Q: What does r²SCAN give for Ag substituting for Au (site 2 of 3) in Sr2Au4CuSi3 in P-4m2 (1 in 12)?
A: The ΔE_sub is 0.50 eV.

Q: What does TM give for Cs substituting for Rb (next to 1 S and 5 Se) in Rb2Sb2SSe3 in P1 (1 in 8) (remark: doubtful: it includes the strain energy of another functional's geometry)?
A: The ΔE_sub is 0.02 eV.

Task: estimate the HSE result for Si substituting for Ga in In3GaBi4 in P-43m (1 in 4).
Answer: ΔE_sub 1.13 eV

Q: What does DFT-LDA give for Mg substituting for Li in Na2LiRhH6 in Fm-3m (1 in 4) (remark: doubtful: it includes the strain energy of another functional's geometry)?
A: The ΔE_sub is 1.20 eV.